First-principles data

According to LDA, the (110) surface of CeTe (Pm-3m) (8.0 Å film) has a magnetic moment of 0.64 μB per atom.
According to MACE-MPA-0 (machine-learned potential), NaLiTa2O6 (R3, No. 146) has a K0 of 103 GPa.
According to PBE, ordered In0.75Ga0.25P (P-4m2, No. 115) (+1.6% biaxial strain in the (001) plane, indexed on the ordered cell) has a lattice parameter along the a axis of 4.194 Å and a lattice parameter c of 11.53 Å.
At the LDA level, a two-dimensional crystal of TaMoSe2S2 (remark: doubtful) shows a work function of 5.82 eV.
At the HSE06 level, S on the As site in GaAlPAs (P3m1, No. 156) (site fraction 1/9) (remark: doubtful) shows a total spin moment per cell of 0.000 μB and a largest on-site spin moment of 0.000 μB.
According to rSCAN, In2SbP (P-4m2) has a theoretical band gap of 0.19 eV.
At the rev-vdW-DF2 level, BaMnGe (P4/nmm, No. 129) (remark: doubtful: it includes the strain energy of another functional's geometry) shows an E_form of -0.25 eV per atom.
According to PBEsol, a thin film exposing the (001) face of Pt2Ni3Cu (film thickness ca. 12 Å, Miller indices {101} referred to the underlying tetragonal lattice) (remark: doubtful) has a density of states within about 0.2 eV of the Fermi energy of 1.707 states/eV per atom.
At the rSCAN level, SnGe2SeTe2 (P3m1) (remark: doubtful: it includes the strain energy of another functional's geometry) shows an E_form of -0.14 eV per atom.
At the PBEsol level, the (010) surface of GeSiP2 (Cm) (8.6 Å film) shows a γ_surf of 0.98 J/m2.
At the PBEsol level, W substituting for Ti in TiMoAl6 (P4/mmm) (under -1.2% of biaxial strain in the (001) plane, 1 in 4) shows an energy of substitution of 1.05 eV.
According to r²SCAN+rVV10, La on the K site in KAu4Sn2 (I4/mcm, No. 140) (site fraction 1/4) has a density of states within about 0.4 eV of the Fermi energy of 0.341 states/eV per atom.
According to PBE, a (100)-oriented surface of Co3NiSi4 (P21, No. 4) (8.9-Å-thick slab) has a work function of 4.79 eV.
At the PET-OMat-S (machine-learned potential) level, a (110)-oriented surface of Heusler VCo2Al (6.0-Å-thick slab) shows a γ_surf of 2.21 J/m2.
At the r²SCAN+rVV10 level, a (010)-oriented surface of ordered Sn0.5Ge0.25Si0.25 (Cm, No. 8) (8.2-Å-thick slab) (remark: doubtful: it includes the strain energy of another functional's geometry) shows a γ_surf of 0.76 J/m2.
According to PBEsol, BaTa2O6 (Pbam) has a lattice parameter along the a axis of 6.087 Å, a unit-cell parameter b of 10.42 Å, a lattice parameter c of 3.918 Å, a ρ of 7.958 g/cm³, an average nearest-neighbour interatomic distance of 2.020 Å and a separation of the closest pair of atoms of 1.915 Å. Experimentally, BaTa2O6 (hexagonal, P6/mmm) has a density of 7.65 g/cm³ (experimental density).
According to r²SCAN, a (100)-oriented surface of BaFe2P2O8 (P-1, No. 2) (4.0-Å-thick slab) (remark: doubtful: it includes the strain energy of another functional's geometry) has a γ_surf of 0.61 J/m2.
At the r²SCAN+rVV10 level, a (001)-oriented surface of rutile molybdenum(IV) oxide (6.7-Å-thick slab) (remark: doubtful: it includes the strain energy of another functional's geometry) shows a γ_surf of 1.81 J/m2.
According to LDA, N on the O site (site 4 of 4) in Ru3IrO8 (P2/m, No. 10) (12.5% N substitution) has a density of states within about 0.4 eV of the Fermi energy of 0.570 states/eV per atom.
At the MACE-MPA-0 (machine-learned potential) level, a (001)-oriented surface of W3GeSi5 (C2, No. 5) (13.3-Å-thick slab) shows a γ_surf of 1.79 J/m2.
According to HSE06, a (11-20)-oriented surface of ordered PbTe0.5S0.5 (R-3m, No. 166) (8.7-Å-thick slab) has an ionization energy of 5.04 eV.
According to PBE+D3(BJ), neutral Te on the S site in Mo2SSe2Te (P3m1, No. 156) (biaxial ε∥ = +1.6% on (0001), 24 atoms/cell) has an average outward displacement of the defect's nearest neighbors of 0.080 Å and a maximum host-atom displacement Δr_max of 0.083 Å.
At the PBEsol level, the (11-20) surface of InGa2AlSb4 (P3m1) (8.8 Å film) shows an ionization energy of 4.88 eV.
At the PBEsol level, neutral In on the Al site (next to 2 As, 2 P and 2 Sb) in Al3InPAs2Sb (Amm2, No. 38) (32-atom host supercell) shows a density of states within about 0.4 eV of the Fermi energy of 0.363 states/eV per atom.